DFT results

| formula | symmetry | method | result |
|---|---|---|---|
| SrSnO3 | P21/c | DFT-r2SCAN | 46 component of the elastic stiffness tensor in Voigt notation 10.6 GPa |
| C14H12O4 | P-1 | r²SCAN+rVV10 | 24 component of the elastic stiffness tensor in Voigt notation 10.9 GPa; 25 component of the elastic stiffness tensor in Voigt notation -2.0 GPa; 26 component of the elastic stiffness tensor in Voigt notation -0.9 GPa; 34 component of the elastic stiffness tensor in Voigt notation 24.9 GPa; 35 component of the elastic stiffness tensor in Voigt notation 1.7 GPa; 36 component of the elastic stiffness tensor in Voigt notation -0.2 GPa |
| Zn4Cu4Pt | I4/mmm | DFT-r2SCAN | 11 component of the elastic stiffness tensor in Voigt notation 228 GPa; 12 component of the elastic stiffness tensor in Voigt notation 78.9 GPa; 13 component of the elastic stiffness tensor in Voigt notation 136 GPa; 33 component of the elastic stiffness tensor in Voigt notation 173 GPa; 44 component of the elastic stiffness tensor in Voigt notation 73.7 GPa; 66 component of the elastic stiffness tensor in Voigt notation 16.4 GPa |
| C17H16OS | P-1 | r²SCAN+rVV10 | 11 component of the elastic stiffness tensor in Voigt notation 14.5 GPa; 12 component of the elastic stiffness tensor in Voigt notation 9.2 GPa; 13 component of the elastic stiffness tensor in Voigt notation 8.0 GPa; 22 component of the elastic stiffness tensor in Voigt notation 18.6 GPa; 23 component of the elastic stiffness tensor in Voigt notation 9.7 GPa; 33 component of the elastic stiffness tensor in Voigt notation 21.1 GPa |